Calculated properties

Task: estimate the r2SCAN meta-GGA result for Sr<sub>2</sub>NI(0001) surface (R-3m).
Answer: surface energy σ 0.41 J/m^2

Q: What does r2SCAN meta-GGA give for the (100) surface of Ca3AlN3 (P21/c)?
A: The surface energy σ is 1.03 J/m^2.

Task: estimate the r2SCAN meta-GGA result for HfNb<sub>6</sub>Mo<sub>2</sub>(20-1) surface (C2/m).
Answer: surface energy σ 2.42 J/m^2

Task: estimate the r2SCAN meta-GGA result for the (101) surface of FeSn2 (I4/mcm).
Answer: surface energy σ 0.75 J/m^2

Task: estimate the r2SCAN+rVV10 result for RaSbO<sub>2</sub>Br(010) surface (Cmcm).
Answer: surface energy σ 0.47 J/m^2

Q: What does r2SCAN meta-GGA give for the (001) surface of YInS3 (P21/m)?
A: The surface energy σ is 0.07 J/m^2.

Task: estimate the r2SCAN meta-GGA result for Th2Zn17-type Sm<sub>2</sub>Fe<sub>15</sub>Al<sub>2</sub>(10-10) surface.
Answer: surface energy σ 1.95 J/m^2

Q: What does r2SCAN+rVV10 give for C<sub>22</sub>F<sub>14</sub>(021) surface (C2/m)?
A: The surface energy σ is 0.15 J/m^2.

Task: estimate the r2SCAN meta-GGA result for Mg<sub>3</sub>TeO<sub>6</sub>(01-12) surface (R-3).
Answer: surface energy σ 1.35 J/m^2

Task: estimate the r2SCAN+rVV10 result for Fe<sub>3</sub>Ir<sub>8</sub>(31-2) surface (C2/m).
Answer: surface energy σ 2.75 J/m^2

Task: estimate the r2SCAN+rVV10 result for K<sub>2</sub>P<sub>2</sub>S<sub>6</sub>(121) surface (Immm).
Answer: surface energy σ 0.20 J/m^2

Q: What does r2SCAN+rVV10 give for CuCd<sub>2</sub>InSe<sub>4</sub>(101) surface (I-42m)?
A: The surface energy σ is 0.56 J/m^2.